Calculated properties

formula & space group & case & functional & result \\
\hline
orthorhombic ordered GaP$_{0.5}$As$_{0.5}$ & Pmn2$_1$ & - & DFT (PBEsol) & elastic Debye temperature θ$_D$ 377.6 K \\
(11$\bar{2}$0)-oriented trigonal CaV$_2$As$_2$ surface & P$\bar{3}$m1 & 5.9 Å thick film & DFT (PBEsol) & density of states within about 0.2 eV of the Fermi energy 0.692 states/eV per atom \\